DFT results

Compound & Space group & System & measured & Functional & Remark & Result \\
\hline
tetragonal zinc oxide & I4/mmm, No. 139 & fluorine on the oxygen site, -0.8% (001) epitaxial strain, dopant fraction 1/16 & undoped ZnO (phase not stated): band gap = 3.2 eV (probably optical gap) & mBJ & - & calculated widest gap near the Fermi level 2.352 eV; calculated gap between filled and empty levels 0.000 eV \\
Ba2SrTi3O9 & Pm & Fe substituting for Ti (site 1 of 2), 1 in 6 & - & r2SCAN & - & substitution energy 6.5 eV \\
WC-type MoN & P-6m2 & (11-20) surface, 7.1 Å film & MoN (phase not stated): work function = 5.33 eV (capacitor top electrode material) & LDA & - & work function 4.7 eV \\
tetragonal BaAl4 & I4/mmm, No. 139 & neutral aluminum vacancy (4-fold site), Al-rich case, periodic cell with 45 atoms & - & PBEsol & doubtful & formation energy 1.3 eV \\
orthorhombic Co3Ir & Pmm2, No. 25 & - & - & PBE & - & lattice constant a 2.610 Å; lattice constant b 4.124 Å; lattice constant c 4.431 Å; density 12.85 g/cm³; mean distance to the nearest neighbour 2.524 Å; mean distance from Co to its 12 nearest neighbours 2.562 Å \\
C14 ZrAl2 & P63/mmc & (10-10) surface, 4.6 Å film & - & PBE & - & density of states within about 0.2 eV of the Fermi level 0.858 states/eV per atom \\
trigonal Cd3STe2 & P31m, No. 157 & - & - & LDA & - & formation energy -0.4 eV per atom \\
2H-SiGe & - & neutral silicon-on-germanium antisite defect, periodic cell with 48 atoms & - & PBE & - & mean outward shift of the defect site's first shell of neighbours -0.045 Å; largest shift of a host atom 0.045 Å \\
tin diselenide & - & neutral selenium vacancy in a sheet, Se-rich case, periodic cell with 36 atoms & - & PBE & - & formation energy 1.1 eV \\
beta-tin (110) surface & I4_1/amd, No. 141 & 12.6 Å thick layer & Sn (I41/amd): mean surface energy = 0.685 J/m² (in Sn vapour, wire stretching) & MACE-MPA-0 (machine-learned potential) & - & surface energy 0.5 J/m² \\
orthorhombic Sn2SbS2I3 & Cmc2_1, No. 36 & sheet, layer number N = 1 & - & rev-vdW-DF2 & - & mean electron effective mass 0.30 electron masses \\
tetragonal indium monotelluride (101) surface & I4/mcm, No. 140 & 5.4 Å thick layer & - & PBE & - & ionization potential 4.6 eV \\